Calculated properties

GaK3O3 (No. 12), Sr(K) defect (6-fold site), on 1 of 12 sublattice sites / PET-OMat-S+D3(BJ) (machine-learned potential) / energy of substitution: -0.55 eV
Sn3Ba5 (No. 69), In(Sn) defect (8-fold site), on 1 of 12 sublattice sites / MACE-MPA-0 (machine-learned potential) / energy of substitution: 0.87 eV
W2Se3Te (No. 156), Sb(Te) defect, on 1 of 4 sublattice sites / MACE-MPA-0+D3(BJ) (machine-learned potential) / energy of substitution: 0.26 eV
SnGe3Si8 (No. 156), P(Si) defect (site 4 of 8), on 1 of 24 sublattice sites / r2SCAN+rVV10 (remark: doubtful: it includes the strain energy of another functional's geometry) / energy of substitution: 0.53 eV
Al2Ga3InN6 (No. 8), O(N) defect (site 1 of 6), on 1 of 12 sublattice sites / SevenNet-0+D3(BJ) (machine-learned potential) / energy of substitution: -1.92 eV
CoZnPt2O4 (No. 10), P(O) defect (next to 1 Co, 1 Pt and 2 Zn), on 1 of 16 sublattice sites / WC (remark: doubtful: it includes the strain energy of another functional's geometry) / energy of substitution: 3.64 eV
Si3GeC4 (No. 215), Li(Ge) defect, on 1 of 4 sublattice sites / PET-OMat-S+D3(BJ) (machine-learned potential) / energy of substitution: 4.21 eV
HgSnSeTe (No. 6), Ga(Hg) defect (next to 1 Se and 5 Te), -1.6% biaxial strain in the (100) plane ({100} in the parent tetragonal cell), 1/8 doping / PET-OMat-S (machine-learned potential) (remark: doubtful: it includes the strain energy of another functional's geometry) / energy of substitution: -0.41 eV
montroydite (mercury(II) oxide) (No. 62), Br(O) defect, on 1 of 16 sublattice sites / r2SCAN+D3(BJ) (remark: doubtful) / energy of substitution: 1.38 eV
Ge3Si5 (No. 160), Bi(Ge) defect (site 2 of 3), on 1 of 12 sublattice sites / r2SCAN / energy of substitution: 1.72 eV
Ga2NiLi (No. 225), Ru(Ni) defect, on 1 of 8 sublattice sites / PBEsol / energy of substitution: 0.18 eV
Si (silicon), Sb(Si) defect, on 1 of 54 sublattice sites / PBEsol / energy of substitution: 0.90 eV